compound & symmetry & method & result \\
\hline
Mg3ZnO4 & Cmmm & HSE06 & calculated band gap 5.29 eV \\
PtCuGa4 & #123 & r2SCAN & bulk modulus 108 GPa \\
Ca2RhPtZn & Imm2 & r2SCAN & states at Fermi level with spin-orbit coupling 0.35 per eV per atom; cohesive energy with spin-orbit coupling 3.93 eV/atom \\
TlPaF6 & R-3m & r2SCAN & calculated least direct gap 3.41 eV; calculated band gap with spin-orbit coupling 3.34 eV \\
Ca2IrZn3Ga4 & #115 & r2SCAN & absorption of a small sphere in water (400 to 700 nm) 19 μm²/μm³; absorption of a small sphere in water (700 to 1350 nm) 4.4 μm²/μm³ \\
MnHf4N5 & I4/m & r2SCAN & volume 11.4 Å³ per atom \\
V2CrSi & #40 & r2SCAN & states at the Fermi level per eV per atom of its element (V 3d) 0.57; states at the Fermi level per eV per atom of its element (Cr 3d) 0.51; states at the Fermi level per eV per atom of its element (Si 3p) 0.053 \\
BaSr4Pd & #15 & r2SCAN & nearest neighbours (Sr–Pd) 3.04 Å; nearest neighbours (Ba–Sr) 4.34 Å \\
Ni2CuSn & #59 & r2SCAN & interband ε2 (3 eV) 9.5; interband ε2 (5 eV) 8.4 \\
NaTaSiO5 & C2/c & r2SCAN & cohesive energy with spin-orbit coupling 6.39 eV/atom \\
Pd3Pt & I4/mmm & r2SCAN & mean interband ε2 from 800 to 2500 nm 49 \\
Ag2MgSnS4 & #82 & r2SCAN & distance to the next valence band 0.13 eV \\
Ag3ZrF7 & #8 & r2SCAN & electrons per atom (filled shells, Ag 4d) 9.9; band centre from the valence band top (filled shells, Ag 4d) -0.91 eV; electrons per atom (filled shells, Zr 4d) 1.5; band centre from the valence band top (filled shells, Zr 4d) -5.01 eV; electrons per atom (filled shells, F 2p) 5.6; band centre from the valence band top (filled shells, F 2p) -3.88 eV \\
SrLa2Cu6 & #191 & r2SCAN & bulk modulus 64 GPa \\
Er4PdGa12 & #229 & r2SCAN & electrons per atom (filled shells, Ga 4p) 2.0; band centre from the Fermi level (filled shells, Ga 4p) -3.60 eV \\
K2PdBr4Cl2 & C2/m & r2SCAN with spin–orbit coupling & r2SCAN gap with the coupling 0.71 eV \\
C12H16Cl3Cu3N4 & P-1 & r2SCAN with spin–orbit coupling & r2SCAN gap with the coupling 1.26 eV \\
SnIrTe4 & #12 & r2SCAN+rVV10 & shear modulus 22.4 GPa; Young's modulus 58.5 GPa; Poisson ratio 0.30; density 8.18 g/cm³; hydrostatic bulk modulus 43.9 GPa; universal anisotropy index 3.0 \\
Tl5ScS4 & #12 & r2SCAN+rVV10 & energy above hull 30 meV/atom; cohesive energy 3.70 eV/atom; density 7.34 g/cm³; formation energy with spin-orbit coupling -0.812 eV/atom \\
Li2TlAlTe4 & #82 & r2SCAN+rVV10 shifted to the HSE06 gap & refractive index at 589 nm (across c) 3.60; refractive index at 589 nm (along c) 3.81 \\
PaTi6Sn4 & #166 & r2SCAN & electrons per atom (filled shells, Sn 5s) 1.3; band centre from the Fermi level (filled shells, Sn 5s) -7.87 eV; electrons per atom (filled shells, Sn 5p) 3.0; band centre from the Fermi level (filled shells, Sn 5p) -2.75 eV \\
Ti2Cr & I4/mmm & r2SCAN & energy of formation 0.06 eV per atom \\
TlSr4Fe2O9 & Fmm2 & r2SCAN+U & electrons per atom (filled shells, Tl 6s) 0.9; band centre from the Fermi level (filled shells, Tl 6s) -5.45 eV; electrons per atom (filled shells, Tl 6p) 0.8; band centre from the Fermi level (filled shells, Tl 6p) -2.66 eV; electrons per atom (filled shells, Fe 3d) 5.7; band centre from the Fermi level (filled shells, Fe 3d) -6.05 eV \\
Y2IrCu3Ga4 & #115 & r2SCAN & nearest neighbours (Cu–Ga) 2.37 Å; nearest neighbours (Ir–Ga) 2.46 Å; nearest neighbours (Y–Cu) 3.10 Å \\